Calculated properties

Within HSE06 on r2SCAN geometries, an O atom (bonded to 1 In and 2 Zn; 3.97 Å from the defect) at interstitial H (charge -1; as a hydroxyl; nearest metals Zn at 2.6 Å, In at 2.8 Å, In at 2.8 Å, Zn at 2.9 Å and Zn at 3.1 Å) in amorphous InGaZnO4 of low density (4.75 g/cm³) (remark: such values missed their lab check; a learned potential made the glass; it may ionize in a larger cell; metals trap two of the electrons, and in HSE06 such forms are almost never as stable as charge +1) is found to have a NQCC C_Q for ¹⁷O of 6.61 MHz.